{"compound": "hydroxylated (101) face of α-cristobalite SiO2 with 4.9 OH nm⁻² present as single silanols", "system": "band of the bend of OH bonded to Hf and Ta (mixed with the Ta-O stretch of OH bonded to Ta; bend of OH bonded to Ta; the higher in wavenumber of 2 such; 2 modes per cell) at the reacting site after the step Ta-O-H* + HfCl4 → Ta-O-HfCl3* + HCl (earlier: TaCl5 binds at O-H and loses Cl as HCl, then H2O replaces the grafted group's Cl with OH, releasing HCl (four times)), 1.6 nm² cell", "method": "rev-vdW-DF2", "remark": "not checked against measurements; the product may have lower forms", "infrared intensity per cell for polarization perpendicular to the surface [km/mol]": 28}
{"compound": "bare Rh(111)", "system": "band of the O-H stretch of OH bonded to three Rh (one mode per cell) at the reacting site after the step H2O → OH* + H* (H2O dissociates at a bond to H), 1.0 nm² cell", "method": "GGA-PBEsol", "remark": "not checked against measurements; the product may have lower forms", "infrared intensity per cell for polarization perpendicular to the surface [km/mol]": 50}